Calculated properties

r²SCAN+rVV10 predicts that HfZrTi2S4Se4 in C2/m (remark: doubtful: it includes the strain energy of another functional's geometry) has an E_form of -1.52 eV per atom.
MS0 gives tetragonal LiAlS2 in I-42d an E_form of -1.48 eV per atom.
DFT-r2SCAN gives Au3TeSe3Br in R3m an E_form of 0.00 eV per atom.
r²SCAN+rVV10 gives rhombohedral RhCu3Al3 in R3m (remark: doubtful: it includes the strain energy of another functional's geometry) an E_form of -0.25 eV per atom.